Computed values

amorphous SiO<sub>2</sub> with 4.1 OH/nm², reaction O-[C3H9Si]* + Mo(MeCp)(CO)2(NO) → O-Mo(CO)2(NO)* + [C3H9Si]MeCp (Mo(MeCp)(CO)2(NO) = dicarbonyl(methylcyclopentadienyl)(nitrosyl)molybdenum) at a full inhibitor layer of (dimethylamino)trimethylsilane (bound by SiMe3(NMe2) + H* → SiC3H9* + C2H7N; 2.8 per nm²), less one molecule per cell,, 1.45 nm² periodic slab model
functional: r2SCAN+rVV10
remark: an unconfirmed saddle; one patch of a glass that a learned potential made; the slab has a lower form
reacting Si-C distance at the transition state: 2.27 Å
reacting Mo-O distance at the transition state: 2.51 Å
reacting Si-O distance at the transition state: 1.90 Å
reacting Mo-C distance at the transition state (shortest of 5): 2.41 Å
reacting Mo-C distance at the transition state (longest of 5): 2.62 Å